Computed values

RPBE ΔSCF on r²SCAN+rVV10 geometries predicts that a surface Ru atom (bonded to 6 Al and 4 Ru, and to N and Si of the adsorbate; 0.2 Å above the adsorbate-free surface's top heavy atom; one of 2 alike) beside intact adsorbed SiH2(NMe2)2 on bare (110) face of RuAl (coverage 1.00 per nm²) (remark: its lab check passed, but had no case like this; at best metastable, as a reacted form is lower) has a Ru 3d5/2 CLS relative to the substrate component of 0.32 eV.
r²SCAN+rVV10 gives an N atom (in C12H34N4Zr; bonded to H, 2 C and Zr; donating an H bond to O) of reacted Zr(NEtMe)4 (turned into C12H34N4Zr (with H2 from the slab, on O)) on α-cristobalite SiO2(101) with 4.9 single silanols per nm² (coverage 0.61 per nm²) (remark: other products may be lower) a nitrogen–hydrogen bond length of 1.05 angstrom, a shortest N–C bond length of 1.47 angstrom, a largest bonded N–C distance of 1.48 angstrom, a nitrogen–zirconium bond length of 2.34 angstrom, a H-to-acceptor separation in the H bond donated to oxygen of 1.70 angstrom and a height above the topmost non-hydrogen atom of the adsorbate-free surface of 1.8 angstrom.
r²SCAN molecular dynamics gives one impact of a neutral 25 eV Ar atom on Si(100)-(2×1):Cl with one Cl per dimer Si atom (incident along the normal, on a line that passes 0.51 Å from Cl 1.9 Å above the top and 0.27 Å from Si at the top, slab at 0 K, depths below the host's highest atom, negative above it) (remark: one trajectory, not a mean) a distance from the impinging particle to its closest neighbor after 45.9 fs of simulation time of 2.81 angstrom, a distance from the impinging particle to its closest neighbor after 63.7 fs of simulation time of 2.45 angstrom, a distance from the impinging particle to its closest neighbor after 87.9 fs of simulation time of 2.86 angstrom, a distance from the impinging particle to its closest neighbor after 116 fs of simulation time of 2.75 angstrom, a distance from the impinging particle to its closest neighbor after 200 fs of simulation time of 3.55 angstrom and a distance from the impinging particle to its closest neighbor after 242 fs of simulation time of 3.91 angstrom.
r2SCAN predicts that cobalt substituted for aluminum at the (112)[1-10] symmetrical tilt grain boundary in theta-CuAl2 (substituting on the most open Al site, one solute atom per 0.83 nm²) (remark: not checked against measurements; a lower, rearranged form isn't counted) has a bulk-to-segregation-site energy difference for the solute, substitutional in bulk CuAl2 as reference (negative = exothermic segregation) of -0.30 eV.
PBE0-D3(BJ) gives gaseous SiH3(hmds) (hmds: bis(trimethylsilyl)amido) a central-atom-to-ligand Si-H distance of 1.489 angstrom, a central-atom-to-ligand Si-N distance of 1.730 angstrom, an IAO charge on the central Si of 0.78 e and a q(Si) of the central atom from Bader analysis of 2.83 e.
r2SCAN predicts that shear displacement of 1/6[11-2] across the (111) slip plane in indium(III) phosphide [#216] (in the glide set, beside an intrinsic fault, as in twinning) (remark: not checked against measurements) has an unstable stacking fault energy γ_usf relative to the perfect crystal, relaxed only along the fault normal of 1114 mJ/m², a fractional slip displacement at the energy maximum, relaxed only along the plane normal of 0.5, a theoretical shear strength from the maximum slope of the γ-surface slip path, with relaxation only perpendicular to the slip plane of 14.91 GPa and a total fault energy after complete slip with respect to the perfect lattice (normal relaxation only) of 21.5 mJ/m².
ωB97X-D3(BJ) gives the transition state of the gas-phase ligand exchange Ir(acac)(CO)2 + BCl3 → IrCl(CO)2 + BCl2OC(CH3)(CHC(CH3)(O)) (singlet path, step 2 of 2; acac: acetylacetonate) an Ir-O bond length (bond that breaks during the reaction) of 2.10 angstrom, a Mayer bond order of the Ir–O bond broken in the reaction of 0.29, a B-Cl bond length (bond that breaks during the reaction) of 2.65 angstrom, a Mayer bond order of the B–Cl bond broken in the reaction of 0.25, an Ir-Cl internuclear distance for the bond formed in going from reactants to products of 2.35 angstrom and a Mayer bond order (MBO) of the Ir–Cl bond created during the reaction of 0.62.
HSE06 on r²SCAN geometries predicts that an O atom (bonded to 2 In, 1 Ga and 1 Zn; 2.55 Å from the defect) at an O vacancy holding one H (charge +1; as H on metal; the missing O was bonded to 3 In and 1 Ga; nearest metals In at 1.9 Å, In at 2.5 Å, In at 2.6 Å, Ga at 2.7 Å and Zn at 3.0 Å) in a-In–Ga–Zn–O with cation ratio In:Ga:Zn = 1:2:1 (remark: such values missed their lab check; a learned potential made the glass; includes a lasting rearrangement of the glass) has an electric quadrupole coupling constant C_Q of the O-17 nucleus of -2.24 MHz.
r²SCAN+rVV10//rev-vdW-DF2 gives Mo((CH3)3CN)2(HN(CH3)2)(NH) adsorbed on Mo/N-terminated β-Mo2N(001) (remark: the same calculation in rev-vdW-DF2 missed its lab check) a formation energy ΔE_f with respect to solid molybdenum and gaseous CH4, NH3 and H2 of 4.65 eV.
r²SCAN+rVV10 predicts that m-ZrO2 (space group P21/c) with substitutional La at 12.5% and Si at 6.25% of cation sites plus charge-compensating vacancies at 3.12% of O sites (stress-free, one quasi-random Zr26La4Si2O62 cell) has an average Bader charge of La of 2.15 e, an average Bader charge of Zr of 2.67 e, an average Bader charge of Si of 3.30 e and an average Bader charge of O of -1.37 e.
ωB97M-V//ωB97X-D3(BJ) gives the gas-phase dissociative electron attachment e⁻ + CuCp(OH2) → CuCp⁻ + H2O (remark: not checked against measurements; a structure keeps a stray imaginary mode) a 0 K thermochemical limit for the reaction of 0.11 eV.
PBEsol gives La-substituted Al0.67Sc0.33N in the layered hexagonal phase, kept flat, with La at 2.08% cation-site occupancy (stress-free, one quasi-random Al31Sc16LaN48 cell) (remark: not checked against measurements) an a-axis lattice parameter of 3.457 angstrom and a cell length c of 4.297 angstrom.
r2SCAN predicts that an O atom (of a hydroxyl; neighbours Zn at 2.13 Å (which has 4 O), In at 2.24 Å (5 O), In at 2.31 Å (5 O); H at 0.974 Å; 0.97 Å from the defect) at interstitial H (charge -1; as a hydroxyl; nearest metals Zn at 2.6 Å, In at 2.6 Å, In at 2.7 Å, Ga at 3.0 Å and Ga at 3.1 Å) in a-In–Ga–Zn–O with cation ratio In:Ga:Zn = 1:3:2 (remark: not checked against measurements; a learned potential made the glass; metals trap two of the electrons, and in HSE06 such forms are almost never as stable as charge +1; without the cell's charged background, about 0.2 eV higher per unit of positive charge; with the core hole its sign may differ) has an O 1s binding energy shift in the initial-state approximation, relative to the O mean in the pristine film of 0.70 eV and a ΔE_B(O 1s, initial state) with respect to the same site in the defect-free cell of 0.32 eV.
HISS predicts that interstitial O in amorphous In-Zn oxide (In:Zn = 5:1) (at a site where it rests at charge 0 as a peroxide ion, with O bonded to In at 2.26 Å, In at 2.33 Å, and O bonded to Zn at 2.06 Å, In at 2.29 Å, In at 2.36 Å, Fermi level at the conduction band minimum, against ½O2) (remark: a learned potential made the glass; not checked against measurements, and a related check on crystals missed; a single hole may be bound too weakly; one site in one model) has an energy required to form the defect in charge state -1 of -0.05 eV.
r²SCAN on r²SCAN+rVV10 geometries gives Mg substituting for Al at the 180° domain wall on (21-30) in wurtzite AlN (an IDB* with a kink every 2½ cells, whose step moves those kinks, at +4% biaxial strain across the polar axis, charge -1, one defect per 83 Å² of wall) (remark: not checked against measurements; uncorrected for its images' field, which can attract the wall) a defect–domain-wall binding energy (positive = attractive) of 0.119 eV and an energy difference between the two domains (absolute value) of 0.000 eV.
ωB97M-V//ωB97X-D3(BJ) predicts that gaseous MoF4(OH)⁺ (cation of: tetrafluoro(hydroxo)molybdenum) (remark: a structure keeps a stray imaginary mode) has a GS spin multiplicity of 1.
transition-state theory on r²SCAN-D4//PBE0-D3(BJ) predicts that the gas-phase reaction PH2(OtBu) → PH + tBuOH (remark: not checked against measurements; the products need a change of spin) has a log10 of the high-pressure-limit rate constant in s⁻¹ at 200 °C of -13.7, a log10 of the high-pressure-limit rate constant in s⁻¹ at 300 °C of -8.9 and a log10 of the high-pressure-limit rate constant in s⁻¹ at 400 °C of -5.5.
r²SCAN+rVV10 predicts that anatase-structured TiO2 ((101) film at -3% biaxial strain, space group C2/m, the ideal anatase cell's axes) (remark: not checked against measurements) has a cell length a of 3.838 angstrom, a lattice constant b of 3.662 angstrom, a unit-cell dimension c of 9.420 angstrom, a cell volume per formula unit of 33.03 Å^3 and a max(abs(α − 90°), abs(β − 90°), abs(γ − 90°)) of 3.7 deg.
r²SCAN on HSE06 geometries gives a defect pair of substitutional N on the O site and an O vacancy in monoclinic zirconium dioxide (charge 0, spin 1/2, on the O site with 4 Zr at a mean 2.21 Å and the O site with 3 Zr at a mean 2.09 Å, about C1 symmetry, nucleus: Zr with 5 O at 2.09 to 2.18 Å and 1 N at 2.12 Å, 4.14 Å from the atom with the most spin) a net unpaired spin inside the atomic Voronoi polyhedron of 0.173 electrons.
transition-state theory on r²SCAN+rVV10 gives the reaction [C5H9O2]* + MoCl5 → Cl* + [C5H9O2]MoCl4 at a full inhibitor layer of pivalic acid (bound by tBuCOOH + NH2* → C5H9O2* + NH3; 3.4 per nm²) on a-Si3N4 with 4.3 NH2/nm² and 4.3 NH/nm² (1.16 nm² cell, gas at 10 Pa) (remark: not checked against measurements; from a constrained structure, not a true saddle; its edge-sharing tetrahedra may be unusually reactive; one patch of a glass that a learned potential made; the slab has a lower form; with estimated vibrations) an Arrhenius activation energy at 400 °C, relative to the adsorbed state of 5.54 eV, a log10 of the prefactor of the reaction from the adsorbed state in s⁻¹ at 400 °C of 10.7, a log10 of the forward rate constant from the adsorbed state (s⁻¹) at 400 °C of -30.8 and a log10 of the reactive sticking coefficient at 400 °C of -44.5.
PBEsol predicts that rock salt Ga0.75Sc0.25N with compensating vacancies on 4.17% of the cation sites and compensating vacancies on 4.17% of the N sites (stress-free, one quasi-random Ga34Sc12N46 cell) (remark: the same calculation in r2SCAN+rVV10 missed its lab check) has a total energy relative to the wurtzite structure of 329.5 meV per formula unit.
r²SCAN + Boltzmann transport with a constant relaxation time gives Nb3Bi2S6 [#193] (r2SCAN structure) (remark: this method missed its lab check on Hall coefficients for a constant mean free path) a weak-field ordinary Hall coefficient at 295 K with the magnetic field along the a axis of 10.8 ×10⁻¹⁰ m³/C, a normal Hall coefficient at 295 K in a weak magnetic field parallel to c (negative for n-type conduction) of 41.6 ×10⁻¹⁰ m³/C and a low-field ordinary Hall constant at 295 K, averaged over field directions (positive if hole-like) of 21.1 ×10⁻¹⁰ m³/C.
ωB97M(2)//PBE0-D3(BJ) gives gaseous Ni(MeCp)2 an E_BS − E_T (broken-symmetry singlet vs triplet) of 23.8 kJ/mol.
r2SCAN predicts that zinc-blende SiC (3C, F-43m) with 6.25% Sn substitution on the C sublattice (3.0×10²¹ dopants/cm³) (periodic array of neutral dopants, at the undoped r2SCAN lattice) (remark: not checked against measurements) has a direction-averaged linear strain of the lattice at zero stress of 2.437 %, a solute lattice expansion coefficient (linear strain per solute number density) of 8.06 Å^3 and a calculated lattice-strain contribution to the doping-induced band gap change of 0.047 eV.